According to r²SCAN, tetragonal dimanganese antimonide has an elastic modulus (E) of 50 GPa.
According to r²SCAN, CaGeN (P4/nmm) has an elastic modulus (E) of 141 GPa.
According to r²SCAN, orthorhombic SrCuO2 has an elastic modulus (E) of 125 GPa.
At the r²SCAN level, Bi10Te3 (R-3m) shows an elastic modulus (E) of 38 GPa.